wurtzite GaN, N vacancy defect adjacent to Fe substituting for Ga, charge 0, spin 2, about Cs symmetry, nucleus: Ga with 3 N at 1.94 to 1.96 Å, 3.05 Å from the atom with the most spin, mean of 2 alike | HSE06 hybrid DFT (remark: the isotropic part lacks core polarization) | smallest-magnitude principal value of the ⁶⁹Ga hyperfine tensor: -3.04 MHz | ⁶⁹Ga A-tensor eigenvalue of intermediate magnitude: -3.42 MHz | ⁶⁹Ga A-tensor eigenvalue of largest magnitude: -3.82 MHz